Calculated properties

formula & space group & system & theory & remark & result \\
\hline
trigonal AlGaInP$_{3}$ & P3m1 & (0001) biaxial strain, ε = +1% & GFN1-xTB (tight binding) & - & energy relative to the unstrained structure 1.878 meV atom⁻¹; half-trace of the in-plane stress tensor (compression negative) 1.304 GPa \\
10H-zinc sulfide & - & under biaxial strain of +1.5% in the (0001) plane, other dimensions fixed & PET-MAD-S 1.6+D3(BJ) (machine-learned potential) & - & energy relative to the unstrained structure 4.912 meV atom⁻¹; half-trace of the in-plane stress tensor (compression negative) 2.635 GPa \\
orthorhombic Nb$_{3}$TaCN$_{3}$ & Pmm2 & +1% [001] uniaxial strain & PET-OMAD-S (machine-learned potential) & - & energy relative to the unstrained structure 1.435 meV atom⁻¹; uniaxial stress (tension positive) 4.226 GPa \\
tetragonal Al$_{2}$YLaO$_{6}$ & I$\bar{4}$2m & -1.2% [110] uniaxial strain & SevenNet-0 (machine-learned potential) & - & energy relative to the unstrained structure 1.097 meV atom⁻¹; uniaxial stress (tension positive) -2.756 GPa \\
monoclinic ordered Zr$_{0.25}$Ti$_{0.75}$Si & Pm & (001) biaxial strain, ε = -1% & PET-MAD-S 1.6 (machine-learned potential) & - & energy relative to the unstrained structure 2.728 meV atom⁻¹; half-trace of the in-plane stress tensor (compression negative) -2.832 GPa \\
monoclinic ordered LiCl$_{0.75}$Br$_{0.25}$ & C2/m & (010) biaxial strain, ε = +2.4% & PBEsol & - & energy relative to the unstrained structure 3.790 meV atom⁻¹; half-trace of the in-plane stress tensor (compression negative) 1.560 GPa \\
monoclinic ordered Mg$_{0.25}$Zn$_{0.75}$O & Cm & (100) biaxial strain, ε = +1.2% & rigid-ion Morse (force field) & - & energy relative to the unstrained structure 1.639 meV atom⁻¹; half-trace of the in-plane stress tensor (compression negative) 1.801 GPa \\
ordered W$_{0.5}$Mo$_{0.5}$SSe & - & nanosheet, biaxial strain ε$_{∥}$ = +3.2% & PET-OMAD-S (machine-learned potential) & - & energy relative to the unstrained structure 29.01 meV atom⁻¹; average in-plane stress σ$_{2D}$ (+ tensile, − compressive) 4.561 N/m \\
ordered Zr$_{0.5}$Ti$_{0.5}$Se$_{2}$ & - & nanosheet, biaxial strain ε$_{∥}$ = +1.6% & LDA & doubtful: it includes the strain energy of another functional's geometry & energy relative to the unstrained structure 20.03 meV atom⁻¹ \\
rock-salt sodium fluoride & Fm$\bar{3}$m & (111) biaxial strain, ε = -0.75% & PBE & - & energy relative to the unstrained structure 0.588 meV atom⁻¹; half-trace of the in-plane stress tensor (compression negative) -0.703 GPa \\
orthorhombic ordered PbZr$_{0.5}$Ti$_{0.5}$O$_{3}$ & Pmm2 & (010) biaxial strain, ε = +2% & r2SCAN & doubtful: it includes the strain energy of another functional's geometry & energy relative to the unstrained structure 11.72 meV atom⁻¹ \\
rhombohedral ordered ScIn$_{0.5}$Ga$_{0.5}$O$_{3}$ & R3 & -2.25% strain along the [11$\bar{2}$0] axis, no transverse cell relaxation & MACE-MPA-0 (machine-learned potential) & - & energy relative to the unstrained structure 5.518 meV atom⁻¹; uniaxial stress (tension positive) -6.667 GPa \\
orthorhombic ordered ZnS$_{0.5}$Se$_{0.5}$ & Pmn2$_{1}$ & (010) biaxial strain, ε = +1.6% & PET-OMAD-S (machine-learned potential) & - & energy relative to the unstrained structure 4.029 meV atom⁻¹; half-trace of the in-plane stress tensor (compression negative) 1.911 GPa \\
rock-salt yttrium nitride & Fm$\bar{3}$m & -3% [110] uniaxial strain & PBE & - & energy relative to the unstrained structure 13.24 meV atom⁻¹; uniaxial stress (tension positive) -9.488 GPa \\
trigonal ordered MoSe$_{1.5}$Te$_{0.5}$ & P3m1 & (0001) biaxial strain, ε = -3% & PET-OMAD-S+D3(BJ) (machine-learned potential) & - & energy relative to the unstrained structure 24.18 meV atom⁻¹; half-trace of the in-plane stress tensor (compression negative) -6.970 GPa \\
monoclinic ordered PtNiGe$_{0.5}$Si$_{1.5}$ & Pm & under biaxial strain of +1.6% in the (100) plane, other dimensions fixed & PET-OMat-S (machine-learned potential) & - & energy relative to the unstrained structure 6.964 meV atom⁻¹; half-trace of the in-plane stress tensor (compression negative) 4.667 GPa \\
orthorhombic Sn$_{2}$Ni$_{3}$Mn$_{3}$ & Amm2 & (001) biaxial strain, ε = -2.4% & SevenNet-l3i5 (machine-learned potential) & - & energy relative to the unstrained structure 8.407 meV atom⁻¹; half-trace of the in-plane stress tensor (compression negative) -4.027 GPa \\
HfMoO5 & Pmn21 & -1.2% uniaxial strain along [010] & PBE & - & energy relative to the unstrained structure 1.783 meV atom⁻¹; uniaxial stress (tension positive) -3.055 GPa \\
monoclinic AlSc$_{2}$YN$_{4}$ & Cm & (100) biaxial strain, ε = -1.5% & PBEsol & - & energy relative to the unstrained structure 7.259 meV atom⁻¹; half-trace of the in-plane stress tensor (compression negative) -6.759 GPa \\
2H-copper aluminum oxide & - & (0001) biaxial strain, ε = +1.2% & PBEsol+D3 & - & energy relative to the unstrained structure 2.852 meV atom⁻¹; half-trace of the in-plane stress tensor (compression negative) 3.954 GPa \\
orthorhombic Pt$_{3}$Cs$_{2}$S$_{2}$Se$_{2}$ & Fmm2 & (001) biaxial strain, ε = +1% & PET-OMAD-S+D3(BJ) (machine-learned potential) & - & energy relative to the unstrained structure 1.445 meV atom⁻¹; half-trace of the in-plane stress tensor (compression negative) 0.854 GPa \\
cubic double perovskite BYNO & - & (001) biaxial strain, ε = +1.5% & r2SCAN & - & energy relative to the unstrained structure 6.223 meV atom⁻¹; half-trace of the in-plane stress tensor (compression negative) 4.563 GPa \\
monoclinic ZnMg$_{5}$O$_{6}$ & C2/m & under biaxial strain of -3% in the (001) plane, other dimensions fixed & rigid-ion Morse (force field) & - & energy relative to the unstrained structure 24.01 meV atom⁻¹; half-trace of the in-plane stress tensor (compression negative) -14.64 GPa \\
orthorhombic ordered Cd$_{0.25}$Zn$_{0.75}$S$_{0.5}$Te$_{0.5}$ & Cmm2 & +0.5% [001] uniaxial strain & PET-OMAD-S (machine-learned potential) & - & energy relative to the unstrained structure 0.079 meV atom⁻¹; uniaxial stress (tension positive) 0.205 GPa \\
rock-salt lead telluride & - & (110) biaxial strain, ε = -1.5% & MACE-MPA-0 (machine-learned potential) & - & energy relative to the unstrained structure 3.559 meV atom⁻¹; half-trace of the in-plane stress tensor (compression negative) -1.094 GPa \\
rhombohedral ordered Sn$_{0.5}$Ge$_{0.25}$Si$_{0.25}$ & R3m & (0001) biaxial strain, ε = +1.2% & GFN1-xTB (tight binding) & - & energy relative to the unstrained structure 2.616 meV atom⁻¹; half-trace of the in-plane stress tensor (compression negative) 1.179 GPa \\
orthorhombic NiPtFe$_{2}$ & Cmmm & under biaxial strain of -3% in the (010) plane, other dimensions fixed & MACE-MPA-0 (machine-learned potential) & - & energy relative to the unstrained structure 32.45 meV atom⁻¹; half-trace of the in-plane stress tensor (compression negative) -14.53 GPa \\
trigonal Al$_{3}$CuIrMo$_{3}$ & P3m1 & (0001) biaxial strain, ε = -2% & PET-MAD-S 1.6 (machine-learned potential) & - & energy relative to the unstrained structure 12.87 meV atom⁻¹; half-trace of the in-plane stress tensor (compression negative) -6.774 GPa \\
cubic perovskite CsHgF3 & Pm-3m & +2% biaxial strain in the (001) plane, other dimensions held & PBE+D3(BJ) & - & energy relative to the unstrained structure 6.965 meV atom⁻¹; half-trace of the in-plane stress tensor (compression negative) 2.698 GPa \\
rhombohedral magnesium germanium nitride (MgGeN$_{2}$) & R$\bar{3}$m & under biaxial strain of +2% in the (0001) plane, other dimensions fixed & vdW-DF-C09 & - & energy relative to the unstrained structure 12.53 meV atom⁻¹; half-trace of the in-plane stress tensor (compression negative) 9.716 GPa \\
cubic barium zirconate & Pm$\bar{3}$m & (001) biaxial strain, ε = -1.5% & LDA & - & energy relative to the unstrained structure 8.682 meV atom⁻¹; half-trace of the in-plane stress tensor (compression negative) -6.384 GPa \\
Nb6AsP5 & Cm & -1% uniaxial strain along [001] & PBE & - & energy relative to the unstrained structure 1.079 meV atom⁻¹; uniaxial stress (tension positive) -2.162 GPa \\